Calculated properties

Task: estimate the revPBE result for a two-dimensional crystal of HfSn₂Se₆ (under an in-plane biaxial strain of -0.75%).
Answer: CBM depth below vacuum 5.2 eV

Q: What does r2SCAN+D3(BJ) give for a two-dimensional crystal of Ga₆TeSe₂S₃ (uniaxially strained by -1.6% along a shortest lattice vector) (remark: doubtful)?
A: The CBM depth below vacuum is 3.8 eV.

Q: What does HSE06 give for a two-dimensional crystal of germanium monosulfide (at the lattice parameters of GeSe)?
A: The CBM depth below vacuum is 3.3 eV.

Q: What does PBEsol give for a two-dimensional crystal of WMoS₃Te (remark: doubtful)?
A: The CBM depth below vacuum is 4.3 eV.